compound & space group & system & method & remark & result \\
\hline
AlY₃O₆ & R3̄ & neutral Liᵢ center, pure-element reservoirs, 40-atom supercell & BLYP & doubtful: it includes the strain energy of another functional's geometry & ΔEf 2.10 eV \\
Rb2ThAg2Se4 & C2/m & Sb substituting for Se (4-fold site), 8.33% Sb & HSE06 & doubtful: a hybrid seldom loses a moment, so this one has probably kept a false state from its start & calculated maximum bandgap in the neighbourhood of the Fermi energy 1.161 eV; calculated gap between the highest occupied and lowest unoccupied levels 0.000 eV; total magnetization of the cell 0.000 μB; highest spin magnetic moment among all atomic sites 0.000 μB \\
ZnLaSi & P6̄m2 & (112̄0)-oriented surface, 23.0 Å thin film & r²SCAN & - & mean nearest-neighbour distance 2.676 angstrom; z_max − z_min of the slab's atomic positions 21.03 angstrom; shortest interatomic contact 2.374 angstrom \\
Au₂K₃RbSb₂ & Pm & - & PBEsol & - & calculated maximum bandgap in the neighbourhood of the Fermi energy 0.896 eV; calculated gap between the highest occupied and lowest unoccupied levels 0.896 eV \\
Pd₃YBa₂Sb₄ & C222 & Pt_Pd center (4-fold site), on 1 of 9 sublattice sites & HISS & - & DOS near EF (about ±0.4 eV) 0.295 states/eV per atom \\
petedunnite (ZnCaSi₂O₆) & C2/c & Fe_Si center, on 1 of 8 sublattice sites & r²SCAN & - & unit cell dimension a 9.882 angstrom; unit cell dimension b 8.905 angstrom; lattice parameter c 5.306 angstrom; average bond length at the dopant site (4 nearest neighbors) 1.788 angstrom; volume change per atom 1.199 % \\
ilmenite-type magnesium metasilicate & - & Br_O center, 16.7% Br-doped & PBEsol & - & total magnetization of the cell 1 μB; highest spin magnetic moment among all atomic sites 0.122 μB \\
AlGaCu & P4/nmm & (101)-oriented surface, 9.9 Å thin film & PBEsol & - & DOS near EF (about ±0.2 eV) 0.466 states/eV per atom \\
CuBaN & P1̄ & - & r²SCAN & - & unit cell dimension a 5.577 angstrom; unit cell dimension b 7.717 angstrom; lattice parameter c 9.494 angstrom \\
CuCa₂F₈ & C2/m & (100)-oriented surface, 4.4 Å thin film & PBEsol+DMFT & - & largest long-lived d-shell local moment in the paramagnetic state 0.915 μB; maximum short-time (τ = 0) d-shell moment 1.290 μB \\
AlPd₂ & I4/mmm & (110)-oriented surface, 14.5 Å thin film & r2SCAN+rVV10 & - & surface energy γ 1.80 J m⁻² \\
Co₄RuSi₅ & P4/mmm & Ni_Co center (next to 5 Co, 1 Ru and 8 Si), on 1 of 16 sublattice sites & r²SCAN & - & DOS near EF (about ±0.4 eV) 0.572 states/eV per atom \\
MnK₂Se₂ & Ibam & Zn_Mn center, on 1 of 6 sublattice sites & HSE06 & not the ground state & calculated maximum bandgap in the neighbourhood of the Fermi energy 2.644 eV; calculated gap between the highest occupied and lowest unoccupied levels 2.644 eV; total magnetization of the cell 25 μB; highest spin magnetic moment among all atomic sites 4.510 μB \\
Ta2AlC MAX phase & P63/mmc & (11-20) surface, 4.6 Å film & PBEsol & - & surface energy γ 3.00 J m⁻² \\
Y2NiF8 & C2/m & (110) surface, 5.5 Å film & r²SCAN & - & magnetic moment per atom 0.18 μB/atom \\
PdPtMgGe & F4̄3m & neutral V_Ge center, 32-atom host supercell & r²SCAN & - & average outward breathing displacement of the defect's nearest neighbours 0.128 angstrom; maximum atomic displacement in the host lattice 0.143 angstrom \\
delafossite CuYO₂ & R3̄m & Ge_Cu center, on 1 of 7 sublattice sites & r²SCAN & - & total magnetization of the cell 1 μB \\
HfCoGe2 & P4/nmm & (101) surface, 10.4 Å film & PBEsol & - & DOS near EF (about ±0.2 eV) 0.649 states/eV per atom \\
V₅Si & Cmmm & (100)-oriented surface, 8.1 Å thin film & r²SCAN & - & mean nearest-neighbour distance 2.481 angstrom; z_max − z_min of the slab's atomic positions 6.207 angstrom; shortest interatomic contact 2.459 angstrom \\
Sc₂GeSb₂Te₇ & P3̄m1 & Bi_Te center (next to 3 Sc), on 1 of 21 sublattice sites & r2SCAN0 & doubtful & calculated maximum bandgap in the neighbourhood of the Fermi energy 0.592 eV; total magnetization of the cell 0.000 μB; highest spin magnetic moment among all atomic sites 0.001 μB \\
Zn2SnSe2S2 & P2 & - & PET-MAD-S 1.6 (machine-learned potential) & - & formation energy -0.70 eV/atom \\
CoIr₂Ru₂ & R3m & (112̄0)-oriented surface, 5.3 Å thin film & r²SCAN & doubtful & workfunction 4.74 eV \\
Ge₂AlTaO₆ & - & Cu_Ge center in a sheet, on 1 of 6 sublattice sites & LDA & doubtful: the moment doesn't fit the electron count, so bands are partly filled on this k-mesh & total magnetization of the cell 0.894 μB; highest spin magnetic moment among all atomic sites 0.378 μB \\
LaRuSbO6 & P312 & Bi substituting for Ru, 1 in 6 & HSE12 & - & calculated maximum bandgap in the neighbourhood of the Fermi energy 0.954 eV; calculated gap between the highest occupied and lowest unoccupied levels 0.000 eV; total magnetization of the cell 11 μB; highest spin magnetic moment among all atomic sites 1.623 μB \\